Relaxed structures from a DFT study of interstitial Pd in Ga7AlAs8 (F-43m)

They can include metastable forms and reference structures, such as a clean host or a free molecule. Learned potentials proposed many of the starting structures, and made any amorphous part.

A periodic cell (Al8As64Ga56Pd), relaxed in r2SCAN with forces of up to 0.10 eV/Å left:
129
Lattice="-11.3396 0 11.3396 0 11.3396 11.3396 -11.3396 11.3396 0" pbc="T T T"
As -1.418 1.419 1.414
As -4.257 4.259 1.411
As -7.09 7.092 1.409
As -9.926 9.928 1.402
Ga -2.837 0.004 2.832
Ga -11.334 8.525 2.833
Ga -8.523 11.335 2.833
As -4.255 1.423 4.248
As -7.087 4.26 4.245
As -1.421 4.257 4.249
As -9.921 7.096 4.242
As -4.258 7.088 4.246
As -7.095 9.921 4.242
As -12.75 9.936 4.251
As -9.934 12.752 4.25
Ga -8.498 2.838 5.663
Ga -2.835 2.836 5.668
Ga -11.322 5.672 5.665
Al -5.671 5.673 5.663
Ga -14.114 8.525 5.715
Ga -8.51 8.511 5.668
Al -11.341 11.343 5.666
Ga -5.67 11.323 5.665
Ga -8.522 14.115 5.715
As -7.084 1.418 7.082
As -9.918 4.253 7.081
As -4.253 4.258 7.078
As -12.732 7.074 7.108
As -7.089 7.091 7.073
As -1.416 7.086 7.082
As -15.588 9.926 7.085
As -9.926 9.928 7.085
As -4.25 9.92 7.081
As -7.072 12.733 7.109
As -12.755 12.757 7.079
As -9.924 15.588 7.086
Ga -5.665 2.838 8.496
Ga -14.18 5.669 8.515
Ga -8.51 5.679 8.491
Ga -2.834 5.668 8.497
Ga -17.017 8.524 8.505
Ga -11.321 8.506 8.516
Ga -5.676 8.511 8.491
Ga -14.174 11.341 8.492
Ga -8.503 11.322 8.518
Ga -11.339 14.175 8.493
Ga -5.667 14.182 8.515
Ga -8.522 17.019 8.504
As -9.943 1.424 9.897
As -12.76 4.256 9.921
As -7.096 4.26 9.897
As -15.6 7.099 9.918
As -9.913 7.085 9.932
As -4.256 7.099 9.898
As -18.432 9.937 9.92
As -12.756 9.925 9.914
As -7.082 9.914 9.932
As -1.422 9.944 9.897
As -15.589 12.747 9.905
As -9.924 12.757 9.916
As -4.253 12.762 9.923
As -12.745 15.59 9.905
As -7.099 15.601 9.917
As -9.932 18.436 9.921
Ga -14.175 2.839 11.338
Ga -8.538 2.862 11.305
Al -11.349 5.675 11.331
Ga -5.664 5.668 11.304
Ga -14.177 8.511 11.332
Ga -2.858 8.539 11.307
Al -17.006 11.341 11.324
Ga -11.32 11.321 11.333
Al -5.674 11.351 11.331
Ga -14.106 14.108 11.297
Ga -8.51 14.179 11.334
Al -11.339 17.01 11.322
Ga -8.48 8.482 11.356
As -15.549 15.554 12.603
As -9.942 4.261 12.745
As -12.762 7.092 12.747
As -15.598 9.926 12.746
As -4.259 9.945 12.745
As -18.487 12.733 12.699
As -7.09 12.764 12.747
As -9.925 15.603 12.745
As -12.73 18.488 12.7
As -7.061 7.063 12.775
As -9.909 9.911 12.756
As -12.727 12.731 12.764
Ga -17.057 14.06 14.101
Ga -14.064 17.062 14.104
Ga -11.342 2.84 14.171
Ga -14.177 5.676 14.167
Ga -8.533 5.669 14.176
Ga -17.01 8.507 14.165
Ga -11.35 8.511 14.167
Ga -5.667 8.534 14.174
Ga -14.171 11.321 14.17
Ga -8.509 11.352 14.168
Ga -11.319 14.175 14.17
Ga -5.674 14.179 14.168
Ga -8.506 17.013 14.166
Pd -16.188 16.176 14.974
As -9.941 7.101 15.585
As -12.757 9.921 15.591
As -7.099 9.941 15.585
As -15.605 12.725 15.573
As -9.92 12.759 15.592
As -18.549 15.587 15.638
As -12.726 15.608 15.572
As -15.582 18.548 15.635
Ga -11.338 5.669 17.005
Ga -14.174 8.5 17.002
Ga -8.535 8.536 16.996
Ga -5.668 11.341 17.003
Al -11.362 11.364 17.001
Ga -14.224 14.226 16.966
Al -17.068 17.072 17.081
As -9.947 9.95 18.419
As -12.791 12.794 18.388
As -15.618 15.62 18.443
As -18.476 18.48 18.449
Ga -11.343 8.513 19.834
Ga -8.511 11.346 19.835
Ga -14.18 11.365 19.821
Ga -11.362 14.183 19.821
Ga -11.346 11.348 22.667
Ga -17.014 17.014 22.67
Ga -19.844 19.85 22.668

A periodic cell (Al8As64Ga56Pd), relaxed in r2SCAN:
129
Lattice="-11.3396 0 11.3396 0 11.3396 11.3396 -11.3396 11.3396 0" pbc="T T T"
As -1.423 1.423 1.417
As -4.259 4.257 1.407
As -7.094 7.093 1.408
As -9.934 9.931 1.398
Ga -11.335 8.527 2.834
Ga -8.528 11.333 2.833
As -4.256 1.422 4.243
As -7.088 4.26 4.247
As -1.422 4.254 4.243
As -9.923 7.093 4.24
As -4.257 7.092 4.242
As -7.093 9.924 4.241
As -12.752 9.934 4.254
As -9.932 12.755 4.251
Ga -2.839 2.838 5.664
Ga -11.324 5.674 5.668
Al -5.675 5.681 5.66
Ga -14.14 8.518 5.696
Ga -8.509 8.51 5.662
Al -11.344 11.348 5.667
Ga -5.672 11.325 5.669
Ga -8.516 14.141 5.696
As -7.084 1.421 7.079
As -9.921 4.252 7.08
As -4.261 4.259 7.072
As -12.744 7.077 7.097
As -7.093 7.092 7.077
As -1.422 7.083 7.078
As -15.59 9.929 7.082
As -9.927 9.927 7.078
As -4.253 9.918 7.08
As -7.077 12.743 7.097
As -12.76 12.76 7.082
As -9.931 15.589 7.082
Ga -5.668 2.841 8.497
Ga -14.177 5.667 8.512
Ga -8.51 5.674 8.492
Ga -2.84 5.667 8.497
Ga -17.014 8.523 8.503
Ga -11.329 8.505 8.506
Ga -5.675 8.51 8.494
Ga -14.174 11.34 8.497
Ga -8.503 11.328 8.508
Ga -11.34 14.176 8.498
Ga -5.668 14.178 8.512
Ga -8.525 17.013 8.505
As -9.942 1.429 9.898
As -12.757 4.257 9.923
As -7.094 4.262 9.904
As -15.599 7.094 9.914
As -9.915 7.087 9.922
As -4.261 7.093 9.903
As -18.436 9.935 9.912
As -12.756 9.921 9.918
As -7.082 9.918 9.928
As -1.428 9.944 9.898
As -15.587 12.754 9.905
As -9.921 12.755 9.916
As -4.253 12.759 9.919
As -12.747 15.595 9.909
As -7.095 15.598 9.915
As -9.934 18.442 9.909
Ga -8.538 2.863 11.309
Al -11.351 5.684 11.329
Ga -5.672 5.672 11.319
Ga -14.184 8.51 11.333
Ga -8.492 8.494 11.345
Ga -2.864 8.539 11.308
Al -17.01 11.343 11.314
Ga -11.331 11.332 11.336
Al -5.676 11.356 11.331
Ga -14.133 14.139 11.31
Ga -8.511 14.183 11.333
Al -11.337 17.017 11.317
As -15.576 15.566 12.647
As -9.943 4.27 12.741
As -12.767 7.094 12.749
As -15.605 9.93 12.741
As -4.27 9.941 12.742
As -18.49 12.727 12.697
As -7.095 12.765 12.749
As -9.93 15.603 12.741
As -12.733 18.489 12.7
As -7.076 7.074 12.763
As -9.917 9.915 12.754
As -12.743 12.742 12.762
Ga -17.071 14.062 14.096
Ga -14.067 17.066 14.096
Ga -11.338 2.841 14.167
Ga -14.18 5.674 14.166
Ga -8.518 5.669 14.168
Ga -17.012 8.509 14.163
Ga -11.348 8.509 14.169
Ga -5.67 8.518 14.168
Ga -14.169 11.317 14.167
Ga -8.508 11.346 14.168
Ga -2.84 11.338 14.168
Ga -11.319 14.171 14.166
Ga -5.677 14.18 14.167
Ga -8.507 17.011 14.164
Pd -15.994 15.985 15.185
As -9.934 7.094 15.578
As -12.753 9.922 15.592
As -7.094 9.933 15.579
As -15.609 12.717 15.566
As -9.918 12.757 15.587
As -18.511 15.586 15.615
As -12.718 15.608 15.568
As -15.586 18.511 15.614
Ga -11.342 5.671 16.998
Ga -14.176 8.505 16.999
Ga -8.533 8.533 16.99
Ga -5.671 11.342 16.999
Al -11.365 11.371 16.999
Ga -14.238 14.236 16.953
Ga -8.503 14.178 17
Al -17.079 17.081 17.077
As -9.949 9.948 18.408
As -12.801 12.8 18.381
As -15.628 15.626 18.444
As -18.483 18.479 18.452
Ga -11.351 8.519 19.826
Ga -8.517 11.349 19.828
Ga -14.182 11.366 19.816
Ga -11.367 14.182 19.818
Ga -11.354 11.355 22.665
Ga -14.177 14.179 22.672
Ga -17.016 17.016 22.671
Ga -19.849 19.851 22.667

A periodic cell (Al8As64Ga56Pd), relaxed in r2SCAN with forces of up to 0.17 eV/Å left:
129
Lattice="-11.3396 0 11.3396 0 11.3396 11.3396 -11.3396 11.3396 0" pbc="T T T"
Ga -2.833 2.837 0.009
Ga -11.337 11.346 0.014
As -1.42 1.42 1.427
As -4.247 4.246 1.429
As -9.923 9.917 1.418
As -6.946 7.17 1.506
Ga -5.673 2.832 2.84
Ga -0.003 2.84 2.843
Ga -2.839 5.675 2.843
Ga -8.517 11.344 2.834
Ga -8.507 5.654 2.868
As -4.252 1.416 4.253
As -7.081 4.246 4.264
As -1.424 4.256 4.262
As -9.925 7.083 4.256
As -4.245 7.091 4.278
As -12.749 9.921 4.253
As -7.107 9.955 4.293
As -9.926 12.758 4.254
Ga -5.67 0.004 5.674
Ga -8.504 2.843 5.682
Ga -2.843 2.836 5.678
Ga -11.338 5.682 5.684
Al -5.68 5.677 5.677
Ga -0.006 5.676 5.675
Ga -14.171 8.508 5.667
Ga -8.52 8.5 5.683
Ga -2.842 8.515 5.685
Al -11.345 11.346 5.67
Ga -5.679 11.367 5.701
Ga -8.511 14.175 5.669
As -7.087 1.42 7.095
As -9.928 4.256 7.096
As -4.263 4.258 7.087
As -12.761 7.091 7.096
As -7.095 7.089 7.095
As -1.436 7.09 7.09
As -15.591 9.923 7.086
As -9.936 9.925 7.087
As -4.265 9.929 7.102
As -12.763 12.755 7.09
As -7.099 12.774 7.111
As -9.936 15.581 7.078
Ga -11.345 2.842 8.519
Ga -5.67 2.84 8.511
Ga -14.175 5.673 8.512
Ga -8.511 5.675 8.515
Ga -17.008 8.508 8.504
Ga -11.345 8.512 8.513
Ga -5.68 8.505 8.519
Ga -19.842 11.343 8.514
Ga -14.18 11.343 8.509
Ga -8.515 11.33 8.507
Ga -2.861 11.363 8.519
Ga -11.35 14.172 8.509
Ga -5.696 14.201 8.537
Ga -14.179 17 8.516
As -10.003 18.487 9.792
As -9.924 1.419 9.93
As -12.757 4.261 9.936
As -7.092 4.256 9.93
As -15.583 7.098 9.92
As -9.928 7.094 9.93
As -4.255 7.086 9.929
As -18.418 9.926 9.92
As -12.764 9.927 9.934
As -7.091 9.927 9.934
As -1.45 9.953 9.945
As -9.934 12.74 9.915
As -15.595 12.759 9.928
As -4.271 12.777 9.935
As -12.758 15.589 9.928
As -7.124 15.622 9.963
Ga -8.512 2.842 11.349
Al -11.346 5.683 11.348
Ga -5.676 5.675 11.347
Ga -19.835 8.524 11.335
Ga -8.51 8.509 11.347
Al -5.672 11.342 11.347
Al -17.019 11.352 11.343
Ga -14.178 14.182 11.342
Al -11.341 17.002 11.338
Ga -16.981 5.701 11.372
Ga -14.18 8.512 11.355
Ga -11.347 11.342 11.353
Ga -8.539 14.136 11.37
Ga -14.179 19.836 11.357
Pd -8.842 17.318 11.706
As -9.935 4.261 12.761
As -12.763 7.093 12.769
As -7.092 7.091 12.766
As -9.931 9.924 12.768
As -4.261 9.923 12.758
As -15.593 9.95 12.762
As -7.084 12.743 12.77
As -18.436 12.759 12.763
As -12.777 12.753 12.77
As -10.024 15.435 12.821
As -15.597 15.595 12.763
As -12.755 18.415 12.756
Ga -8.51 5.67 14.181
Ga -11.352 8.514 14.19
Ga -14.184 11.346 14.188
Ga -8.51 11.339 14.184
Ga -17.02 14.182 14.179
Ga -14.181 17.019 14.172
Ga -17.01 19.848 14.182
Ga -11.341 19.834 14.17
Ga -14.175 22.671 14.178
Ga -16.945 8.603 14.278
Ga -11.433 14.112 14.289
As -9.929 7.092 15.597
As -12.765 9.935 15.612
As -7.091 9.925 15.601
As -9.92 12.747 15.623
As -15.603 12.768 15.604
As -18.429 15.598 15.602
As -12.795 15.612 15.637
As -15.592 18.429 15.595
Ga -8.512 8.509 17.015
Al -11.351 11.354 17.025
Ga -14.207 14.185 17.047
Al -17.013 17.022 17.01
As -9.927 9.948 18.419
As -12.77 12.767 18.443
As -15.621 15.609 18.449
As -18.423 18.436 18.421
Ga -11.422 8.6 19.792
Ga -19.872 17.03 19.814

A periodic cell (Al4As32Ga28Pd), relaxed in r2SCAN with forces of up to 0.18 eV/Å left:
65
Lattice="0 11.3396 0 -11.3396 0 0 0 0 11.3396" pbc="T T T"
Al -5.678 0.005 0.021
Ga -0.005 0.035 0.008
Ga -8.508 2.859 0.012
Ga -2.833 2.851 0.01
Al -0.007 5.684 0.024
Ga -2.838 8.52 0.016
As -7.064 1.45 1.411
As -1.419 1.44 1.439
As -9.923 4.272 1.432
As -4.28 4.262 1.408
As -7.093 7.105 1.424
As -1.414 7.121 1.426
As -9.938 9.913 1.395
As -4.255 9.937 1.433
Ga -8.424 11.272 2.735
Ga -2.832 0.011 2.845
Ga -8.506 5.688 2.842
Ga -2.907 5.746 2.775
Ga -5.666 8.513 2.846
Ga -11.328 2.844 2.857
Ga -5.67 2.857 2.864
Ga -0.005 8.533 2.86
As -9.788 1.345 4.171
As -1.473 4.376 4.203
As -4.241 1.438 4.263
As -7.085 4.284 4.266
As -9.915 7.118 4.26
As -4.268 7.108 4.274
As -7.071 9.93 4.259
As -1.41 9.956 4.274
Pd -0.154 2.574 5.528
Ga -5.675 0.039 5.673
Al -0.004 0.045 5.694
Ga -8.496 2.829 5.655
Ga -2.825 2.848 5.696
Al -5.672 5.685 5.689
Ga -0.025 5.729 5.67
Ga -8.507 8.534 5.678
Ga -2.834 8.533 5.671
As -7.088 1.436 7.11
As -9.932 4.277 7.091
As -4.249 4.278 7.103
As -7.097 7.104 7.092
As -1.43 7.127 7.11
As -9.925 9.95 7.092
As -4.29 9.921 7.088
As -1.515 1.349 7.244
Ga -8.505 0.01 8.515
Ga -0.028 2.837 8.536
Ga -5.667 2.858 8.513
Ga -8.505 5.698 8.514
Ga -2.839 5.695 8.518
Ga -11.336 8.536 8.513
Ga -5.687 8.508 8.517
Ga -2.949 11.273 8.601
As -9.914 1.435 9.936
As -7.099 4.27 9.924
As -1.427 4.285 9.945
As -9.942 7.089 9.928
As -4.26 7.105 9.938
As -7.09 9.935 9.935
As -4.287 1.436 9.965
As -1.423 9.933 9.951
Ga -5.689 5.687 11.338
Ga -8.513 8.501 11.326

A periodic cell (Al8As64Ga56Pd, charge +1, atomic moments summing to 0.7 μB), relaxed in r2SCAN:
129
Lattice="-11.3396 0 11.3396 0 11.3396 11.3396 -11.3396 11.3396 0" pbc="T T T"
Ga -11.344 11.338 0.017
As -1.424 1.422 1.421
As -4.264 4.255 1.419
As -7.101 7.088 1.407
As -9.927 9.918 1.418
Ga -2.837 5.66 2.827
Ga -11.344 8.504 2.841
Ga -8.518 11.343 2.827
As -4.254 1.417 4.249
As -1.424 4.25 4.247
As -7.08 4.26 4.245
As -4.283 7.09 4.22
As -7.112 9.922 4.239
As -9.931 12.761 4.249
As -9.922 7.082 4.251
As -12.757 9.926 4.254
Ga -2.824 8.408 5.617
Ga -5.669 0.003 5.668
Ga -8.493 2.847 5.667
Ga -2.838 2.83 5.669
Ga -11.346 5.674 5.67
Al -5.676 5.67 5.668
Ga -8.517 8.506 5.67
Al -11.345 11.346 5.666
Ga -5.723 11.34 5.673
Ga -11.341 16.984 5.671
As -7.086 1.423 7.082
As -9.917 4.259 7.084
As -4.261 4.254 7.075
As -12.76 7.09 7.086
As -7.112 7.066 7.081
As -1.417 7.069 7.085
As -15.595 9.924 7.085
As -9.934 9.925 7.08
As -12.761 12.756 7.085
As -7.117 12.774 7.088
As -9.927 15.588 7.093
As -4.43 9.9 7.164
Ga -5.672 2.837 8.502
Ga -8.514 5.663 8.51
Ga -17.008 8.504 8.504
Ga -11.34 8.504 8.502
Ga -19.829 11.333 8.499
Ga -14.178 11.341 8.501
Ga -8.514 11.329 8.499
Ga -11.343 14.164 8.506
Ga -14.175 16.983 8.499
Ga -8.518 17.021 8.502
Ga -11.26 2.867 8.579
Ga -5.721 8.385 8.583
Ga -2.894 11.347 8.609
As -12.756 4.261 9.928
As -7.088 4.253 9.926
As -15.592 7.083 9.923
As -9.924 7.091 9.922
As -18.423 9.921 9.92
As -12.76 9.922 9.918
As -7.093 9.923 9.928
As -1.423 9.925 9.944
As -9.921 12.749 9.925
As -15.596 12.762 9.914
As -4.29 12.811 9.944
As -12.749 15.593 9.919
As -7.103 15.603 9.923
As -9.942 18.447 9.903
As -9.894 1.398 9.95
As -4.23 7.052 9.957
Ga -14.169 2.848 11.348
Al -11.335 5.669 11.332
Ga -14.177 8.508 11.332
Ga -8.504 8.493 11.339
Ga -11.348 11.336 11.334
Al -5.679 11.338 11.342
Al -17.019 11.351 11.325
Ga -14.179 14.184 11.322
Ga -8.512 14.174 11.339
Al -11.344 17.026 11.326
Ga -5.675 17.011 11.337
Ga -19.828 14.174 11.359
Ga -17.01 16.984 11.363
Ga -14.173 19.848 11.362
As -12.767 7.068 12.738
As -15.609 9.928 12.728
As -12.758 12.776 12.731
As -9.928 15.608 12.738
As -9.924 4.257 12.752
As -7.087 7.085 12.759
As -9.92 9.925 12.754
As -4.261 9.931 12.754
As -18.418 12.754 12.767
As -7.095 12.758 12.755
As -15.589 15.577 12.771
As -12.755 18.427 12.759
Ga -11.257 8.384 14.124
Ga -17.03 8.525 14.148
Ga -14.173 11.337 14.119
Ga -11.337 2.836 14.169
Ga -5.671 8.508 14.171
Ga -8.509 11.34 14.177
Ga -16.994 14.151 14.195
Ga -11.349 14.194 14.152
Ga -5.674 14.169 14.174
Ga -19.822 16.979 14.173
Ga -14.18 17.022 14.169
Ga -8.508 17.004 14.169
Ga -14.176 22.676 14.177
As -12.672 9.916 15.43
As -9.887 7.052 15.616
As -7.087 9.929 15.588
As -15.568 12.73 15.616
As -9.914 12.802 15.572
As -18.411 15.581 15.599
As -12.758 15.613 15.576
As -15.596 18.436 15.587
Al -11.277 11.346 16.963
Ga -19.858 14.183 17.001
Ga -14.183 14.223 17.006
Al -17.019 17.03 17.001
Ga -14.176 19.848 17.006
Ga -19.827 19.851 17.016
Pd -13.65 10.772 17.564
As -9.909 9.936 18.414
As -15.613 15.622 18.421
As -18.429 18.43 18.431
As -12.732 12.896 18.466
Ga -11.355 8.533 19.818
Ga -17.032 14.199 19.824
Ga -14.174 17.01 19.84
Ga -19.854 19.846 22.665

A periodic cell (Al4As32Ga28Pd, charge +2), relaxed in HSE06:
65
Lattice="0 11.3396 0 -11.3396 0 0 0 0 11.3396" pbc="T T T"
Al -0.005 5.672 0.002
Ga -8.464 8.486 0.009
Al -5.662 11.334 0.006
As -4.272 4.135 1.243
As -7.146 1.393 1.388
As -1.37 1.374 1.446
As -9.943 4.25 1.402
As -7.061 7.063 1.44
As -1.432 7.107 1.394
As -9.904 9.899 1.408
As -4.253 9.933 1.413
Ga -5.653 2.719 2.782
Ga -11.307 2.833 2.842
Ga -8.547 5.677 2.822
Ga -11.331 8.506 2.824
Ga -5.677 8.565 2.846
Ga -8.534 11.338 2.841
Ga -2.834 11.324 2.837
Ga -2.729 5.708 2.874
Pd -5.15 5.206 3.28
As -1.379 9.946 4.239
As -9.925 1.417 4.269
As -4.245 1.393 4.253
As -7.203 4.217 4.261
As -1.408 4.239 4.262
As -9.941 7.096 4.252
As -7.12 9.946 4.255
As -4.286 7.251 4.371
Al -11.33 0.006 5.685
Ga -2.848 2.837 5.668
Ga -11.306 5.658 5.672
Ga -8.515 8.518 5.664
Ga -2.67 8.553 5.742
Ga -5.662 11.324 5.661
Ga -8.513 2.755 5.751
Al -5.653 5.694 5.752
As -7.053 1.382 7.121
As -1.426 1.42 7.074
As -9.916 4.239 7.088
As -4.249 4.245 7.102
As -7.137 7.092 7.092
As -1.372 7.053 7.126
As -9.927 9.925 7.095
As -4.254 9.907 7.08
Ga -2.808 0.005 8.507
Ga -11.33 2.82 8.488
Ga -5.656 2.841 8.518
Ga -8.531 5.675 8.513
Ga -2.838 5.662 8.513
Ga -11.302 8.507 8.534
Ga -5.662 8.492 8.492
Ga -8.496 11.322 8.517
As -9.929 1.404 9.913
As -4.258 1.417 9.938
As -7.118 4.245 9.895
As -1.381 4.26 9.89
As -4.255 7.087 9.906
As -7.075 9.912 9.92
As -1.42 9.916 9.922
As -9.917 7.086 9.951
Ga -8.521 2.846 11.32
Ga -2.67 2.76 11.288
Ga -5.678 5.658 11.283
Ga -2.856 8.515 11.327
Ga -11.305 11.308 11.335

A periodic cell (Al4As32Ga28Pd), relaxed in HSE06 with forces of up to 0.11 eV/Å left:
65
Lattice="0 11.3396 0 -11.3396 0 0 0 0 11.3396" pbc="T T T"
Ga -8.476 8.473 0.022
As -4.177 4.23 1.277
As -7.142 1.391 1.363
As -1.384 1.385 1.442
As -9.934 4.261 1.409
As -7.056 7.054 1.442
As -1.378 7.156 1.361
As -9.905 9.914 1.41
As -4.258 9.934 1.41
Ga -5.711 2.721 2.763
Ga -11.318 2.834 2.844
Ga -8.524 5.664 2.845
Ga -2.719 5.733 2.766
Ga -11.327 8.529 2.839
Ga -5.657 8.519 2.842
Ga -8.519 11.337 2.841
Ga -2.833 11.321 2.841
Pd -4.87 4.849 3.617
As -4.264 1.39 4.237
As -1.394 4.268 4.235
As -9.933 7.097 4.247
As -7.09 9.932 4.245
As -9.935 1.396 4.265
As -7.208 4.232 4.31
As -4.224 7.19 4.294
As -1.408 9.925 4.259
Ga -2.874 2.878 5.629
Al -0.021 0.007 5.679
Ga -8.521 2.762 5.722
Ga -11.317 5.658 5.668
Al -5.736 5.718 5.744
Ga -8.526 8.53 5.654
Ga -2.767 8.509 5.724
Ga -5.659 11.321 5.669
As -7.059 1.391 7.113
As -1.442 1.449 7.054
As -9.916 4.239 7.091
As -4.274 4.277 7.095
As -7.13 7.141 7.113
As -1.386 7.056 7.116
As -9.933 9.936 7.088
As -4.237 9.919 7.088
Ga -2.828 0.013 8.484
Ga -5.65 2.836 8.516
Ga -0.013 2.837 8.485
Ga -8.518 5.675 8.501
Ga -2.841 5.658 8.517
Ga -11.319 8.501 8.517
Ga -5.667 8.525 8.505
Ga -8.505 11.331 8.514
As -9.932 1.421 9.907
As -4.249 1.393 9.92
As -1.408 4.243 9.916
As -7.091 4.26 9.902
As -9.916 7.081 9.941
As -4.26 7.097 9.906
As -7.091 9.916 9.934
As -1.411 9.932 9.907
Ga -2.765 2.756 11.309
Ga -8.529 2.863 11.309
Ga -5.655 5.658 11.314
Al -0.004 5.662 11.329
Ga -2.854 8.533 11.309
Ga -11.321 11.327 11.334
Al -5.67 11.331 11.33

A periodic cell (Al4As32Ga28Pd, charge +4), relaxed in HSE06 with forces of up to 0.11 eV/Å left:
65
Lattice="0 11.3396 0 -11.3396 0 0 0 0 11.3396" pbc="T T T"
Ga -8.526 2.807 0.028
Al -11.336 5.655 0.017
Ga -2.837 8.495 0.004
Al -5.679 11.337 0.018
As -7.112 1.382 1.419
As -1.418 1.405 1.44
As -4.255 4.087 1.435
As -9.951 4.223 1.42
As -7.248 7.078 1.432
As -1.396 7.101 1.403
As -9.93 9.918 1.438
As -4.232 9.936 1.402
Pd -5.199 6.137 2.371
Ga -8.518 0.001 2.838
Ga -2.847 0.009 2.842
Ga -11.332 2.816 2.837
Ga -2.699 5.678 2.837
Ga -11.324 8.488 2.842
Ga -5.655 8.635 2.837
Ga -5.712 2.748 2.873
Ga -8.584 5.621 2.874
As -7.084 4.248 4.242
As -1.385 9.949 4.219
As -9.928 1.406 4.268
As -4.258 1.385 4.28
As -1.43 4.205 4.294
As -9.949 7.075 4.28
As -7.128 9.904 4.294
As -4.249 7.083 4.418
Al -11.329 0.002 5.681
Ga -8.503 2.83 5.661
Ga -2.86 2.807 5.699
Al -5.711 5.623 5.733
Ga -11.338 5.665 5.687
Ga -8.526 8.472 5.698
Ga -2.723 8.612 5.711
Ga -5.668 11.336 5.686
As -7.099 1.417 7.087
As -1.418 1.401 7.097
As -9.918 4.233 7.087
As -4.26 4.228 7.106
As -7.107 7.074 7.107
As -1.418 7.063 7.098
As -9.931 9.914 7.097
As -4.271 9.918 7.099
Ga -8.509 0.007 8.488
Ga -11.327 2.824 8.489
Ga -5.66 2.818 8.503
Ga -8.517 5.673 8.503
Ga -2.849 5.656 8.489
Ga -11.336 8.517 8.51
Ga -5.678 8.485 8.488
Ga -2.816 11.338 8.51
As -9.93 1.403 9.921
As -4.279 1.398 9.929
As -7.128 4.206 9.934
As -1.39 4.275 9.889
As -9.936 7.056 9.929
As -4.238 7.097 9.902
As -7.058 9.944 9.889
As -1.426 9.908 9.931
Ga -2.731 2.787 11.227
Ga -5.665 5.671 11.21
Ga -8.547 8.604 11.227
Ga -0.001 11.335 11.32

A periodic cell (Al4As32Ga28Pd, charge +1, net moment 1 μB), relaxed in HSE06:
65
Lattice="0 11.3396 0 -11.3396 0 0 0 0 11.3396" pbc="T T T"
Al -0.004 5.666 0.003
Ga -8.469 8.48 0.014
Al -5.667 11.335 0.003
As -4.231 4.156 1.252
As -7.132 1.399 1.391
As -1.371 1.376 1.446
As -9.934 4.25 1.405
As -7.054 7.06 1.442
As -1.419 7.11 1.392
As -9.902 9.901 1.414
As -4.252 9.931 1.41
Ga -8.526 -0.001 2.84
Ga -5.661 2.74 2.784
Ga -11.316 2.837 2.842
Ga -8.543 5.671 2.832
Ga -2.743 5.7 2.846
Ga -11.332 8.507 2.829
Ga -2.838 11.327 2.837
Ga -5.668 8.552 2.85
Pd -5.155 5.204 3.289
As -1.387 9.942 4.241
As -9.932 1.408 4.263
As -4.249 1.4 4.251
As -7.209 4.211 4.282
As -1.407 4.244 4.258
As -9.933 7.098 4.254
As -7.109 9.941 4.254
As -4.254 7.242 4.359
Al -11.338 0.002 5.684
Ga -8.53 2.752 5.746
Ga -2.85 2.842 5.663
Ga -11.316 5.659 5.666
Al -5.67 5.695 5.733
Ga -8.514 8.518 5.666
Ga -2.695 8.549 5.744
Ga -5.661 11.326 5.662
As -7.056 1.386 7.118
As -1.425 1.423 7.076
As -9.92 4.244 7.09
As -4.253 4.254 7.095
As -7.123 7.097 7.094
As -1.372 7.054 7.124
As -9.926 9.925 7.096
As -4.245 9.913 7.084
Ga -2.822 0.003 8.502
Ga -11.334 2.825 8.491
Ga -5.654 2.839 8.515
Ga -8.523 5.673 8.508
Ga -2.842 5.664 8.511
Ga -11.308 8.502 8.532
Ga -5.664 8.499 8.493
Ga -8.497 11.321 8.518
As -9.927 1.405 9.914
As -4.252 1.408 9.932
As -7.106 4.246 9.899
As -1.389 4.259 9.898
As -9.914 7.079 9.95
As -4.255 7.091 9.91
As -7.076 9.909 9.927
As -1.415 9.921 9.919
Ga -2.696 2.749 11.284
Ga -8.519 2.843 11.319
Ga -5.669 5.651 11.292
Ga -2.85 8.516 11.325
Ga -11.311 11.31 11.338

A periodic cell (Al4As32Ga28Pd, charge +3, net moment 1 μB), relaxed in HSE06:
65
Lattice="0 11.3396 0 -11.3396 0 0 0 0 11.3396" pbc="T T T"
Ga -8.531 2.802 0.024
Al -11.336 5.657 0.018
Ga -2.841 8.491 0.005
Al -5.677 11.338 0.018
As -7.116 1.38 1.419
As -1.413 1.398 1.429
As -4.267 4.09 1.401
As -9.953 4.218 1.419
As -7.246 7.066 1.396
As -1.401 7.096 1.407
As -9.937 9.922 1.431
As -4.237 9.931 1.406
Pd -5.197 6.138 2.369
Ga -8.526 0.001 2.841
Ga -2.845 0.009 2.841
Ga -11.332 2.806 2.84
Ga -11.325 8.489 2.841
Ga -5.71 2.756 2.862
Ga -8.578 5.624 2.861
Ga -2.714 5.7 2.871
Ga -5.635 8.619 2.867
As -7.08 4.253 4.237
As -1.383 9.951 4.221
As -9.921 1.411 4.273
As -4.264 1.386 4.272
As -1.431 4.197 4.277
As -9.948 7.069 4.271
As -7.133 9.9 4.277
As -4.229 7.098 4.425
Al -11.328 0.006 5.684
Ga -8.497 2.838 5.668
Ga -2.862 2.807 5.695
Al -5.7 5.633 5.727
Ga -0.005 5.662 5.682
Ga -8.525 8.47 5.694
Ga -2.714 8.625 5.732
Ga -5.673 11.33 5.682
As -7.096 1.41 7.084
As -1.42 1.405 7.092
As -9.923 4.238 7.085
As -4.262 4.227 7.103
As -7.106 7.07 7.102
As -1.413 7.066 7.102
As -9.927 9.913 7.09
As -4.269 9.924 7.104
Ga -8.51 0.004 8.492
Ga -2.818 0.006 8.518
Ga -11.33 2.825 8.493
Ga -5.657 2.813 8.507
Ga -8.52 5.676 8.508
Ga -2.853 5.658 8.492
Ga -11.327 8.516 8.516
Ga -5.676 8.482 8.492
As -9.935 1.399 9.917
As -4.269 1.402 9.936
As -7.137 4.194 9.914
As -1.39 4.278 9.888
As -9.93 7.064 9.937
As -4.247 7.088 9.905
As -7.055 9.945 9.888
As -1.429 9.903 9.926
Ga -5.683 5.658 11.22
Ga -2.726 2.797 11.253
Ga -8.539 8.614 11.253
Ga -0.006 11.33 11.326
